Simulation summary

amorphous Ga2O3, O atom (bonded to 3 Ga; 3.67 Å from the defect) at an O vacancy holding one H (charge -1; as H on metal; the missing O was bonded to 3 Ga; nearest metals Ga at 1.6 Å, Ga at 1.6 Å, Ga at 2.1 Å, Ga at 3.3 Å and Ga at 3.4 Å) by DFT-r2SCAN (remark: not checked against measurements; a learned potential made the glass; metals trap two of the electrons, and in HSE06 such forms are almost never as stable as charge +1; without the cell's charged background, about 0.2 eV higher per unit of positive charge; with the core hole its sign may differ) → initial-state O 1s binding energy relative to the average for oxygen in the defect-free film -0.41 eV, defect-induced initial-state shift in the O 1s binding energy of the same atom 0.00 eV
amorphous InGaZnO4 (a-InGaZnO4), O atom (bonded to 1 In, 1 Ga and 1 Zn; 2.61 Å from the defect) at an O vacancy holding two H (charge +2; as one H on metal and a hydroxyl; the missing O was bonded to 2 In, 1 Ga and 1 Zn; nearest metals In at 2.0 Å, Zn at 2.1 Å, Ga at 2.3 Å, In at 2.8 Å and Zn at 3.2 Å) by DFT-r2SCAN (remark: not checked against measurements; a learned potential made the glass; without the cell's charged background, about 0.2 eV higher per unit of positive charge; with the core hole its sign may differ) → initial-state O 1s binding energy relative to the average for oxygen in the defect-free film 0.03 eV, defect-induced initial-state shift in the O 1s binding energy of the same atom 0.64 eV